Calculated properties

Eu<sub>2</sub>SeF<sub>2</sub> (No. 164) by r²SCAN+rVV10 → maximum local magnetic moment 6.70 Bohr magnetons, saturation magnetisation μ_0M_s 1.57 T, E(lowest non-FM order) − E(FM) 1 meV per magnetic atom
Na<sub>2</sub>Mn<sub>3</sub>Cl<sub>8</sub> (No. 166) by r2SCAN (remark: the magnetic order is undecided) → maximum local magnetic moment 4.46 Bohr magnetons, saturation magnetisation μ_0M_s 0.19 T, E(lowest non-FM order) − E(FM) -0.9 meV per magnetic atom
Cs<sub>2</sub>CrMoS<sub>4</sub> (No. 5) by r2SCAN → maximum local magnetic moment 3.15 Bohr magnetons, saturation magnetisation μ_0M_s 0.00 T, E(lowest non-FM order) − E(FM) -2 meV per magnetic atom
CrSbO<sub>3</sub> (No. 62) by r2SCAN → maximum local magnetic moment 2.41 Bohr magnetons, saturation magnetisation μ_0M_s 0.00 T, E(lowest non-FM order) − E(FM) -10 meV per magnetic atom
Mn<sub>2</sub>Co<sub>5</sub>Sb (No. 141) by r2SCAN → maximum local magnetic moment 3.49 Bohr magnetons, saturation magnetisation μ_0M_s 1.81 T, absolute value of the spin polarization at E<sub>F</sub> 23 %, E(lowest non-FM order) − E(FM) 181 meV per magnetic atom
MnF3 (C2/c) by r²SCAN+U → maximum local magnetic moment 3.30 Bohr magnetons, saturation magnetisation μ_0M_s 0.93 T, E(lowest non-FM order) − E(FM) 8 meV per magnetic atom; vs expt.: ordered moment = 4 μB (monoclinic, for Mn, neutron diffraction)
Na<sub>2</sub>Ti<sub>3</sub>Cl<sub>8</sub> (No. 166) by r²SCAN+U (remark: the magnetic order is undecided) → maximum local magnetic moment 1.57 Bohr magnetons, saturation magnetisation μ_0M_s 0.00 T, E(lowest non-FM order) − E(FM) -16 meV per magnetic atom
L21 ScCo<sub>2</sub>Ga by r2SCAN → maximum local magnetic moment 1.01 Bohr magnetons, saturation magnetisation μ_0M_s 0.00 T, absolute value of the spin polarization at E<sub>F</sub> 0.0 %, E(lowest non-FM order) − E(FM) -23 meV per magnetic atom; vs expt.: saturation moment per atom = 0.125 μB (at 4.2 or 5 K)
YCrN2 (R-3m) by r2SCAN → maximum local magnetic moment 2.42 Bohr magnetons, saturation magnetisation μ_0M_s 0.00 T, E(lowest non-FM order) − E(FM) -83 meV per magnetic atom
KMn<sub>2</sub>Cl<sub>6</sub> (No. 121) by r²SCAN+U+rVV10 → maximum local magnetic moment 4.23 Bohr magnetons, saturation magnetisation μ_0M_s 0.47 T, absolute value of the spin polarization at E<sub>F</sub> 100 %, E(lowest non-FM order) − E(FM) 48 meV per magnetic atom
Li<sub>3</sub>CrF<sub>6</sub> (No. 148) by r²SCAN+U → maximum local magnetic moment 2.41 Bohr magnetons, saturation magnetisation μ_0M_s 0.35 T, E(lowest non-FM order) − E(FM) 0.0 meV per magnetic atom
U<sub>3</sub>Rh<sub>4</sub>Ge<sub>4</sub> (No. 71) by r2SCAN → maximum local magnetic moment 2.30 Bohr magnetons, saturation magnetisation μ_0M_s 0.00 T, absolute value of the spin polarization at E<sub>F</sub> 0.0 %, E(lowest non-FM order) − E(FM) -29 meV per magnetic atom
HgFe<sub>2</sub>Se<sub>4</sub> (No. 82) by r²SCAN+rVV10 → maximum local magnetic moment 3.43 Bohr magnetons, saturation magnetisation μ_0M_s 0.00 T, E(lowest non-FM order) − E(FM) -483 meV per magnetic atom
Lu<sub>12</sub>Ni<sub>5</sub>Pd<sub>2</sub> (No. 44) by r2SCAN → maximum local magnetic moment 0.11 Bohr magnetons, saturation magnetisation μ_0M_s 0.10 T, absolute value of the spin polarization at E<sub>F</sub> 3 %, E(lowest non-FM order) − E(FM) 8 meV per magnetic atom
CuZn(OH)<sub>4</sub> (No. 4) by r²SCAN+rVV10 → maximum local magnetic moment 0.68 Bohr magnetons, saturation magnetisation μ_0M_s 0.00 T, E(lowest non-FM order) − E(FM) -7 meV per magnetic atom
CsUTiTe<sub>5</sub> (No. 51) by r²SCAN+rVV10 (remark: the magnetic order is undecided) → maximum local magnetic moment 2.28 Bohr magnetons, saturation magnetisation μ_0M_s 0.00 T, absolute value of the spin polarization at E<sub>F</sub> 0.0 %, E(lowest non-FM order) − E(FM) -1 meV per magnetic atom
Mn3Mo2O8 (P1) by r2SCAN → maximum local magnetic moment 4.06 Bohr magnetons, saturation magnetisation μ_0M_s 0.24 T, E(lowest non-FM order) − E(FM) -32 meV per magnetic atom
Ba<sub>2</sub>La<sub>2</sub>Co<sub>4</sub>O<sub>11</sub> (No. 47) by r2SCAN → maximum local magnetic moment 2.71 Bohr magnetons, saturation magnetisation μ_0M_s 0.00 T, E(lowest non-FM order) − E(FM) -119 meV per magnetic atom
Ca2Tb3Si3 (P63/mcm) by PBEsol (remark: 4f moments left out) → maximum local magnetic moment 0.02 Bohr magnetons, saturation magnetisation μ_0M_s 0.01 T, absolute value of the spin polarization at E<sub>F</sub> 7 %
Mn<sub>4</sub>GeSe<sub>2</sub> (No. 139) by r2SCAN → maximum local magnetic moment 4.03 Bohr magnetons, saturation magnetisation μ_0M_s 0.00 T, E(lowest non-FM order) − E(FM) -367 meV per magnetic atom
ScFe2Ga (Fm-3m) by PBE → maximum local magnetic moment 1.51 Bohr magnetons, saturation magnetisation μ_0M_s 0.00 T, absolute value of the spin polarization at E<sub>F</sub> 0.0 %, E(lowest non-FM order) − E(FM) -1 meV per magnetic atom
K<sub>2</sub>NiFeO<sub>4</sub> (No. 82) by r²SCAN+U → maximum local magnetic moment 3.64 Bohr magnetons, saturation magnetisation μ_0M_s 0.19 T, E(lowest non-FM order) − E(FM) -294 meV per magnetic atom
Sr4Fe2O6(CO3) (Fmm2) by r²SCAN+U → maximum local magnetic moment 3.77 Bohr magnetons, saturation magnetisation μ_0M_s 0.00 T, E(lowest non-FM order) − E(FM) -202 meV per magnetic atom
Mn<sub>5</sub>Br<sub>8</sub> (No. 12) by r²SCAN+U → maximum local magnetic moment 4.59 Bohr magnetons
ordered ScGa<sub>0.5</sub>Al<sub>0.5</sub> (No. 63) by r2SCAN (remark: the magnetic order is undecided) → maximum local magnetic moment 0.11 Bohr magnetons, saturation magnetisation μ_0M_s 0.06 T, absolute value of the spin polarization at E<sub>F</sub> 25 %, E(lowest non-FM order) − E(FM) 3.8 meV per magnetic atom
MnPdF<sub>3</sub> (No. 123) by r²SCAN+U → maximum local magnetic moment 4.00 Bohr magnetons, saturation magnetisation μ_0M_s 0.00 T, absolute value of the spin polarization at E<sub>F</sub> 0.0 %, E(lowest non-FM order) − E(FM) -7 meV per magnetic atom
Nb2W2Co3 (P6/mmm) by r2SCAN → maximum local magnetic moment 1.62 Bohr magnetons, saturation magnetisation μ_0M_s 0.00 T, absolute value of the spin polarization at E<sub>F</sub> 0.0 %, E(lowest non-FM order) − E(FM) -39.7 meV per magnetic atom
NaEuCu<sub>2</sub>F<sub>8</sub> (No. 97) by r2SCAN → maximum local magnetic moment 5.95 Bohr magnetons, saturation magnetisation μ_0M_s 0.62 T, E(lowest non-FM order) − E(FM) 2 meV per magnetic atom
Ni<sub>2</sub>F<sub>5</sub> (No. 15) by r²SCAN+U → maximum local magnetic moment 2.21 Bohr magnetons, saturation magnetisation μ_0M_s 0.73 T
CsCoFeO<sub>4</sub> (No. 159) by r2SCAN → maximum local magnetic moment 3.23 Bohr magnetons, saturation magnetisation μ_0M_s 0.00 T, E(lowest non-FM order) − E(FM) -689 meV per magnetic atom
BaFeSi<sub>4</sub>O<sub>10</sub> (No. 18) by r²SCAN+U (remark: the magnetic order is undecided) → maximum local magnetic moment 3.39 Bohr magnetons, saturation magnetisation μ_0M_s 0.21 T, E(lowest non-FM order) − E(FM) 0.0 meV per magnetic atom
CuFeS2 (P1) by r2SCAN → maximum local magnetic moment 3.38 Bohr magnetons, saturation magnetisation μ_0M_s 0.16 T, absolute value of the spin polarization at E<sub>F</sub> 19 %, E(lowest non-FM order) − E(FM) -305 meV per magnetic atom; vs expt.: CuFeS2 (chalcopyrite, I-42d): ordered moment = 3.9 μB (for Fe)